* orthorhombic Ba₅Bi₃O (space group No. 69), neutral Ba monovacancy (12-fold site), 36-atom supercell, referenced to the pure elements: DFT-LDA (remark: doubtful: it includes the strain energy of another functional's geometry) formation energy 2.91 eV
* tetragonal WCr₂ (space group No. 139), (001) surface plane, 8.8 Å thick film: PBEsol+DMFT highest long-lived on-site d-electron moment in the paramagnetic (PM) phase 2.213 μ_B, largest instantaneous d-shell magnetic moment 2.932 μ_B
* rhombohedral Ag₂GaAl₄ (space group No. 166), (11-20) surface plane, 7.5 Å thick film: r²SCAN E_vac − EF 4.30 eV
* orthorhombic HgNO₃I (space group No. 62), two-dimensional crystal, 1L: DFT-LDA IP 6.55 eV
* tetragonal BePbSb₂ (space group No. 122): GGA-PBEsol volume per atom 28.7 Å^3/atom
* Cu2CdSiS4 (space group Pmn21), V substituting for Si, 1 in 4: GGA-PBEsol total spin moment ms of the cell 1 μ_B, highest spin magnetic moment among all atomic sites 0.926 μ_B
* tetragonal LaRhGeO (space group No. 129): GGA-PBEsol volume per atom 17.9 Å^3/atom
* orthorhombic Hf₃Ti₂In (space group No. 65), (010) surface plane, 13.2 Å thick film: DFT-LDA density of states within about 0.2 eV of the Fermi energy 1.595 states/eV per atom
* Ti3Ta2Nb2Ru7 (space group Pm), neutral Ti vacancy (site 3 of 3), 28-atom cell: r²SCAN+D3(BJ)-ATM density of states within about 0.4 eV of the Fermi energy 0.612 states/eV per atom
* triclinic Al₃Ga₅N₄P₄ (space group No. 1): HSE theoretical E_gap 1.23 eV
* MgCuSi (space group P31m), neutral Mg vacancy, 27-atom cell, from the pure elements: GGA-PBEsol formation energy 1.51 eV
* HfSbTe4 (space group C2/m), sheet, 2 layers: HSE03 density of states within about 0.2 eV of the Fermi energy 0.337 states/eV per atom
* monoclinic RuNi₄Al₅ (space group No. 12), (100) surface plane, 17.8 Å thick film: HISS density of states within about 0.2 eV of the Fermi energy 0.255 states/eV per atom
* CsCrTe2 (space group R-3m): GGA-PBEsol (remark: without LO-TO splitting) top zone-centre optical mode 215 1/cm
* L12 TaRh3 (space group Pm-3m): vdW-DF-cx density of states within about 0.4 eV of the Fermi energy 0.619 states/eV per atom
* AlB2-type TaB₂, Hf atom occupying a Ta lattice site, 1/8 substitution: TM (remark: doubtful) ΔE_sub -1.21 eV
* SrMg5Te2Se4 (space group C2): AM05 theoretical E_gap 1.38 eV
* monoclinic La₈SiGe₇ (space group No. 8): PET-MAD-S 1.6 (machine-learned potential) G_VRH 22.67 GPa, Young's modulus E in the Hill approximation 59.94 GPa, Γ-point frequency of the computational cell's topmost phonon branch 215.6 1/cm, ΔE_mix vs. Cmcm LaGe and Cmcm LaSi 3.446 meV/atom, VRH Poisson's ratio 0.322, longitudinal sound velocity vl (polycrystalline) 3.665 km/s
* NaCdAs (space group F-43m), (110) surface, 13.8 Å film: HSE IP 3.90 eV
* monoclinic NaH₄AsO₅ (space group No. 11): HISS theoretical widest band gap in the vicinity of the Fermi level 7.262 eV, theoretical occupied-unoccupied gap 7.262 eV
* tetragonal VPt₁₂Au₃ (space group No. 123), neutral Pt monovacancy (site 1 of 5), 32-atom supercell, referenced to the pure elements: r²SCAN+SOC (remark: doubtful: it includes the strain energy of another functional's geometry) formation energy 1.29 eV
* trigonal Cr₃TeSe₈ (space group No. 164): rev-vdW-DF2 density of states within about 0.4 eV of the Fermi energy 0.563 states/eV per atom, degree of spin polarisation around EF 45.14 %, G_VRH 20.36 GPa, Young's modulus E in the Hill approximation 53.26 GPa, C11 102.5 GPa, C12 35.01 GPa
* SiN (space group Pnnm): GGA-PBEsol theoretical E_gap 1.51 eV
* orthorhombic Ta₆RhPt₅ (space group No. 71), (001) surface plane, 17.8 Å thick film: HSE (remark: doubtful: it includes the strain energy of another functional's geometry) surface energy σ 2.86 J/m2
* SrRu4Sb12 (space group Im-3), Ge substituting for Sb, 1 in 24: SCAN+rVV10 density of states within about 0.4 eV of the Fermi energy 0.518 states/eV per atom
* tetragonal AgCu₅ (space group No. 123): HISS density of states within about 0.2 eV of the Fermi energy 0.211 states/eV per atom
* monoclinic Zr₃Ti₅Cd₄Au₄ (space group No. 6): r²SCAN density of states within about 0.4 eV of the Fermi energy 0.667 states/eV per atom, ΔE_mix vs. P21/m Ti₂CdAu and P21/m Zr₂CdAu 16.93 meV/atom
* Y3PtIn3Sn2, (10-10) film, about 13 Å thick (on the ordered crystal's own axes), with Ge for the outermost Sn: HSE12s+SOC E_vac − EF 3.37 eV
* rhombohedral In₃Al₂P₄Sb (space group No. 160): GGA-PBEsol minimum optical phonon frequency ω_min at the Γ point (imaginary modes negative) 38.05 1/cm
* ZrNiCuAl (space group F-43m), (110) surface, 8.6 Å film: r²SCAN surface energy σ 1.88 J/m2
* Ba2Pd6CuP (space group R-3m), (10-10) surface, 7.8 Å film: HISS theoretical E_gap 0.00 eV
* SnGe5SeTe5 (space group P1), Bi substituting for Ge (site 4 of 5), 1 in 10: r²SCAN theoretical widest band gap in the vicinity of the Fermi level 0.393 eV, theoretical occupied-unoccupied gap 0.000 eV